First-principles data

bixbyite indium sesquioxide, (Al_{In} + N_{O}) complex, charge +2, C1 symmetry, local vibrational mode: the 3rd highest of 3 found about its light atoms, in a phonon gap by HSE06 at r2SCAN's lattice (remark: its lab check passed, but had no case like this) -> harmonic wavenumber 279 cm-1
amorphous indium gallium oxide with an atomic In:Ga ratio of 1:5, O atom (bonded to 3 Ga; to 1 In and 3 Ga without the defect; 2.95 Å from the defect) at an O vacancy with one H 4.1 Å away (charge +1; as H on metal; the missing O was bonded to 3 Ga; the metals nearest to the vacant site are Ga at 2.2 Å, Ga at 2.6 Å, Ga at 2.9 Å, Ga at 3.1 Å and Ga at 3.1 Å) by LAK on r2SCAN geometries (remark: such values missed their lab check; a learned potential made the glass) -> quadrupole coupling C_Q of ¹⁷O 4.04 MHz
amorphous indium zinc oxide with an atomic In:Zn ratio of 5:1, In atom (bonded to 5 O at 2.06 to 2.29 Å), quenched structure 5, no defects by LAK on r2SCAN geometries (remark: such values missed their lab check, which had only other elements; a learned potential made the glass) -> quadrupole coupling C_Q of ¹¹⁵In 233 MHz
amorphous In-Ga oxide (In:Ga = 1:2), In atom (bonded to 6 O at 2.05 to 2.36 Å), defect-free, quenched sample 8 by r2SCAN with semicore states (remark: such values missed their lab check, which had only other elements; a learned potential made the glass) -> quadrupole coupling C_Q of ¹¹⁵In -371 MHz
α-cristobalite SiO₂(101) slab terminated by 2.4 Me3SiO and 2.4 OH groups per nm² of surface, surface C atom (bonded to 3 H, and to C of the adsorbate; 0.2 Å above the adsorbate-free surface's top heavy atom) beside reacted HCHO (turned into C2H5O (with CH3 from the slab, on Si)), coverage = 0.61/nm2 by r2SCAN on r2SCAN+rVV10 geometries (remark: one of several forms of this termination; other products may be lower) -> Bader charge of C (ground state) 0.05 e, Bader charge of C (with the core hole, counting its charge) -1.12 e
surface-fluorinated monoclinic HfO₂(001) bearing 7.6 bridging fluorine atoms per square nanometer, C atom (bonded to 2 C and N) of intact adsorbed aniline, coverage = 0.95/nm2 by r2SCAN ΔSCF on r2SCAN+rVV10 geometries (remark: not checked against measurements; one of several forms of this termination; the surface is metastable, as it has a lower form) -> core-level C 1s binding-energy shift (relative to C bonded to N and 2 C in gaseous aniline) 0.04 eV, initial-state part of the C 1s shift (relative to C bonded to N and 2 C in gaseous aniline) 1.12 eV, final-state (screening) part of the C 1s shift (relative to C bonded to N and 2 C in gaseous aniline) -1.08 eV
hydroxylated α-Al₂O₃(0001) slab carrying 15.3 bridging OH groups per square nanometre, reaction O-H* + (O)2Si(OEt)2* → (O)3Si(OEt)* + EtOH (later ligand exchange; following O-H* + Si(OEt)4 → O-Si(OEt)3* + EtOH and then O-H* + O-Si(OEt)3* → (O)2Si(OEt)2* + EtOH; the grafted Si is bonded to two O of the surface), simulation cell of area 1.37 nm² by rev-vdW-DF2//r2SCAN+rVV10 (remark: r2SCAN+rVV10 missed its lab check on barriers) -> activation barrier 1.11 eV, reverse barrier (from the adsorbed products) 0.58 eV
OH/H-terminated GaN(10-10) (OH on every top Ga, H on every top N) with 4.1 HCl nm⁻² adsorbed, cell area 0.99 nm² by r2SCAN+rVV10 (remark: a rebuilt layer, which a real surface needn't reach) -> mean Bader charge before the modification (surface Ga bonded to 1 Cl of the added atoms) 1.75 e, mean Bader charge after the modification (surface Ga bonded to 1 Cl of the added atoms) 1.68 e, mean length of the intact back bonds to N before the modification (surface Ga bonded to 1 Cl of the added atoms) 1.946 Å, mean length of the intact back bonds to N after the modification (surface Ga bonded to 1 Cl of the added atoms) 1.936 Å
gaseous CuCl(CO), name: carbonylchlorocopper by binary-encounter-Bethe (BEB) theory on G0W0 levels//ωB97X-D3(BJ) (remark: not checked against measurements) -> total electron-impact ionization cross section at 12 eV 0.418 Å², total electron-impact ionization cross section at 15 eV 1.44 Å², total electron-impact ionization cross section at 20 eV 2.99 Å², total electron-impact ionization cross section at 30 eV 5.65 Å², total electron-impact ionization cross section at 50 eV 8.26 Å², total electron-impact ionization cross section at 70 eV 9.18 Å²
aqueous cleavage of the Si-H bond of Si(OH)-H on an edge of a ten-atom cage cut from silicon and capped with H, as on a (100) face (a cluster model of silicon) by acid hydrolysis with H3O⁺, 1 M etchant, +3 explicit H2O, direct reaction, no adduct formed by ωB97M-V/SMD//B3LYP-D4 (remark: this method missed its lab check; probably too high, as the hydronium must stay beside the bond) -> Gibbs energy barrier at 25 °C (largest rise from the reactants or any minimum reached first) 117.6 kJ/mol, log10 of the Eyring rate per bond in s⁻¹ (25 °C, 1 mol/L of etchant) -7.8, log10 of the second-order Eyring rate constant per bond in L mol⁻¹ s⁻¹ (25 °C, dilute limit) -7.8
gas-phase insertion Ti(CH3)2Cp2 + SiCl2 → Ti(SiCl2CH3)(CH3)Cp2 by transition-state theory with Eckart tunneling on PW6B95-D3(BJ)//ωB97X-D3(BJ) (remark: the same calculation in ωB97M-V missed its lab check on rates; overstated, as the saddle lies below the reactants; may be far slower at low pressure) -> log10 of the rate constant in cm³ molecule⁻¹ s⁻¹ (100 °C, high-pressure limit) -12.6, log10 of the rate constant in cm³ molecule⁻¹ s⁻¹ (200 °C, high-pressure limit) -13.2, log10 of the rate constant in cm³ molecule⁻¹ s⁻¹ (300 °C, high-pressure limit) -13.6, log10 of the rate constant in cm³ molecule⁻¹ s⁻¹ (400 °C, high-pressure limit) -13.8
bare Mo(110), band of the torsion of CH3 bonded to three Mo (mixed with the rock of CH3 bonded to three Mo; one mode per cell) at the reacting site after the step AlMe3 → AlMe2* + Me*, 1.1 nm² cell by GGA-PBEsol (remark: not checked against measurements; the product may have lower forms) -> infrared intensity (per cell, field normal to the surface) 0.0 km/mol
wurtzite aluminium nitride [P6₃mc], (C_{N} + Ca_{Al}) complex, charge +4, C1 symmetry, local vibrational mode: the only one, mainly a stretch of N-C by PBEsol at r2SCAN's lattice -> harmonic wavenumber 2076 cm-1
cubic yttrium(III) oxide [Ia-3], iron hopping between interstitial positions, path: the lowest for long-range travel, charge +3 by HSE (remark: the supercell may bias an open shell's anisotropy; not checked against measurements) -> lowest principal value of the saddle's elastic dipole less the ground state's orientation average (positive if it expands the crystal) -9.9 eV, middle principal value of the saddle's elastic dipole less the ground state's orientation average (positive if it expands the crystal) 0.4 eV, highest principal value of the saddle's elastic dipole less the ground state's orientation average (positive if it expands the crystal) 3.0 eV
pristine NiSi(010) in the Pnma setting with b as the smallest lattice parameter, Al atom (bonded to C and 2 Cl, and to Si of the surface) of intact adsorbed AlMeCl2, coverage = 0.89/nm2 by PBEsol ΔSCF on r2SCAN+rVV10 geometries (remark: its lab check passed, but had no case like this; the thin slab distorts; the surface is metastable, as it has a lower form; its calibration, in a metal, may not carry over; at best metastable, as a reacted form is lower) -> core-level Al 2p3/2 binding energy (from the Fermi level, calibrated to one measured line) 73.45 eV
amorphous In-Ga oxide (In:Ga = 1:1), O atom (bonded to 1 In and 2 Ga; 3.81 Å from the defect) at an O vacancy (charge +2; the missing O was bonded to 1 In and 2 Ga; nearest metals In at 2.2 Å, Ga at 2.4 Å, Ga at 2.8 Å, In at 2.9 Å and In at 3.4 Å) by LAK on r2SCAN geometries (remark: such values missed their lab check; a learned potential made the glass; includes a lasting rearrangement of the glass) -> quadrupole coupling C_Q of ¹⁷O -4.62 MHz